First-principles data

hexagonal Ti₃SiN₂ [#194], Sn dopant on a Si site, 1 in 8 by r2SCAN+D3(BJ)-ATM -> N(E) within ~0.4 eV of EF 0.383 states/eV per atom
Ag6InSb [P4/mmm] by rVV10 -> N(E) within ~0.4 eV of EF 0.282 states/eV per atom
Ti5PdSb2 [C2/c], Hf substituting for Ti (6-fold site), 1 in 20 by hybrid DFT (HSE06) -> N(E) within ~0.4 eV of EF 0.816 states/eV per atom
B11 TiAu [P4/nmm], Ni substituting for Ti, 1 in 16 by SG4 -> N(E) within ~0.4 eV of EF 0.722 states/eV per atom
orthorhombic Cu₄ZnCdAl₂Te₈ [#38] by DFT-PBEsol -> N(E) within ~0.4 eV of EF 0.450 states/eV per atom, mixing energy relative to Cu₂ZnAlTe₄ and Cu₂CdAlTe₄ in the I4̄2m structure 2.004 meV per atom
cubic V₂Pd [#227] by hybrid DFT (HSE06) -> N(E) within ~0.4 eV of EF 0.661 states/eV per atom
orthorhombic CsNa₂Bi [#59] by DFT-PBEsol -> N(E) within ~0.4 eV of EF 0.389 states/eV per atom, modulus of rigidity (Hill average) 5.95 GPa, isotropic Young's modulus in the Voigt–Reuss–Hill (VRH) scheme 15.15 GPa, Hill-averaged Poisson ratio 0.274
monoclinic Hf₃CuZn₈ [#8], neutral Zn-site vacancy (site 2 of 4), 36-atom cell by DFT-PBEsol -> N(E) within ~0.4 eV of EF 0.647 states/eV per atom
D022 VPt₃ [#139], Sc dopant on a Pt site (site 2 of 2), 1 in 27 by AM05 -> N(E) within ~0.4 eV of EF 0.927 states/eV per atom, spin polarization near the Fermi level 20.64 %, total spin magnetic moment of the cell 4.78 μ_B, largest on-site spin moment 0.690 μ_B
trigonal Zr₆RhSb₂ [#157] by AM05 -> N(E) within ~0.4 eV of EF 0.831 states/eV per atom
T′-phase lanthanum cuprate, Pd dopant on a Cu site, 1 in 5 by optB88-vdW -> N(E) within ~0.4 eV of EF 0.399 states/eV per atom
Zr6RhAl2 [P-62m], neutral H interstitial, 27-atom cell by vdW-DF3-opt2 -> N(E) within ~0.4 eV of EF 0.978 states/eV per atom
orthorhombic TaCo₂B₄ [#71], neutral Co-on-Ta antisite defect, 35-atom cell by DFT (r2SCAN) -> N(E) within ~0.4 eV of EF 0.311 states/eV per atom, spin polarization near the Fermi level -5.26 %, total spin magnetic moment of the cell 2.514 μ_B, largest on-site spin moment 1.722 μ_B
BaMg6Zn4 [P-6m2], neutral Mg vacancy (11-fold site), 33-atom cell by HISS -> N(E) within ~0.4 eV of EF 0.366 states/eV per atom
Ba2ZnAl2 [C2/m] by r2SCAN+SOC -> N(E) within ~0.4 eV of EF 0.706 states/eV per atom
rhombohedral Zr₃V₂C₅ [#166], neutral C-site vacancy (next to 6 V), 40-atom cell by mBEEF -> N(E) within ~0.4 eV of EF 0.306 states/eV per atom
tetragonal Ta₃NbRu₄ [#123], Ni dopant on a Ru site (site 1 of 4), 12.5% Ni by hybrid DFT (HSE06) -> N(E) within ~0.4 eV of EF 0.561 states/eV per atom
cubic W₇Mo [#229], neutral W-on-Mo antisite defect, 32-atom cell by DFT (r2SCAN) -> N(E) within ~0.4 eV of EF 0.432 states/eV per atom
tetragonal Sr₂MgAu₄Ge₃ [#115], neutral Au-site vacancy (site 3 of 3), 30-atom cell by N12 -> N(E) within ~0.4 eV of EF 0.440 states/eV per atom
orthorhombic LuAlSi [#63], neutral Lu-on-Al antisite defect, 36-atom cell by r2SCAN+SOC -> N(E) within ~0.4 eV of EF 0.315 states/eV per atom
tetragonal SrAl₃Si [#107] by DFT (LDA) -> N(E) within ~0.4 eV of EF 0.389 states/eV per atom
hexagonal Ba₂PtCuSb₂ [#187], neutral Cu-site vacancy, 24-atom cell by DFT (r2SCAN) -> N(E) within ~0.4 eV of EF 0.442 states/eV per atom
orthorhombic La₂CuGa₄Al₃ [#21] by DFT-PBEsol -> N(E) within ~0.4 eV of EF 0.317 states/eV per atom
tetragonal ZrCrB [#129] by optB88-vdW -> N(E) within ~0.4 eV of EF 0.638 states/eV per atom
cubic Ba₂IrZnO₆ [#225], S dopant on an O site, 16.7% S by DFT-PBEsol (remark: not the ground state) -> N(E) within ~0.4 eV of EF 0.360 states/eV per atom, spin polarization near the Fermi level 25.09 %, total spin magnetic moment of the cell 2.906 μ_B, largest on-site spin moment 1.049 μ_B
fluorite-type americium dioxide, N dopant on an O site, 1 in 16 by PBEsol+SOC (remark: doubtful) -> N(E) within ~0.4 eV of EF 0.881 states/eV per atom
tetragonal ScGeSb [#129] by TM (remark: doubtful) -> N(E) within ~0.4 eV of EF 0.654 states/eV per atom
tetragonal VCrPd₁₄ [#123], neutral Pd-site vacancy (site 4 of 5), 32-atom cell by TASK -> N(E) within ~0.4 eV of EF 1.055 states/eV per atom, spin polarization near the Fermi level 38.91 %, largest on-site spin moment 3.662 μ_B
A15 Nb₃Au, vanadium dopant on a Nb site, 4.17% V by DFT-PBEsol -> N(E) within ~0.4 eV of EF 1.165 states/eV per atom, spin polarization near the Fermi level 0.78 %, total spin magnetic moment of the cell 1.117 μ_B, largest on-site spin moment 0.524 μ_B
tetragonal MnPt₄PdAs [#123], neutral Pd-site vacancy, 28-atom cell by DFT-PBEsol -> N(E) within ~0.4 eV of EF 0.442 states/eV per atom, spin polarization near the Fermi level 37.76 %, total spin magnetic moment of the cell 17.78 μ_B, largest on-site spin moment 3.928 μ_B
orthorhombic diiron carbide (Fe₂C) [#57] by hybrid DFT (HSE06) -> N(E) within ~0.4 eV of EF 0.334 states/eV per atom, spin polarization near the Fermi level -19.42 %, largest on-site spin moment 2.901 μ_B
orthorhombic BaRu₂O₆ [#55] by optB86b-vdW -> N(E) within ~0.4 eV of EF 0.676 states/eV per atom